Simulation summary

| compound | symmetry | case | functional | remark | result |
|---|---|---|---|---|---|
| monoclinic HfO₂ | P2₁/c | Nb–vacancy complex (Nb(Hf)–v(O)), 4-fold Hf-coordinated O site, mean distance 2.20 Å, total magnetic moment 2 μB for q = -1 and 1 μB for q = -2 | DD-r2SCAN | such barriers missed their lab check, and real ones can be far lower | classical capture barrier from the configuration-coordinate curves (electron capture at charge -1) 0.01 eV; Marcus capture barrier (electron capture at charge -1) 0.01 eV |
| β-Si₃N₄ | P6₃/m | Os substitutional on Si (Os(Si)), total magnetic moment 1 μB for q = -1 and 0 μB for q = -2, metastable configuration at q = -1 | HISS | one charge is never the lowest (negative U); the spin is unsure; from an extrapolated curve; such barriers missed their lab check, and real ones can be far lower | classical capture barrier from the configuration-coordinate curves (hole capture at charge -2) 0.90 eV |
| Si | - | interstitial vanadium atom, total magnetization (μB): 4 for q = +1, 5 for q = 0 | r²SCAN | the spin is unsure; this level is far from its measurements; such barriers missed their lab check, and real ones can be far lower | classical capture barrier from the configuration-coordinate curves (electron capture at charge +1) 0.55 eV; Marcus capture barrier (electron capture at charge +1) 0.39 eV |
| wurtzite GaN | P63mc | Cd on Ga's site, net spin 1 μB at charge 0 and 0 μB at charge -1 | HISS | from an extrapolated curve; such barriers missed their lab check, and real ones can be far lower | classical capture barrier from the configuration-coordinate curves (hole capture at charge -1) 0.04 eV |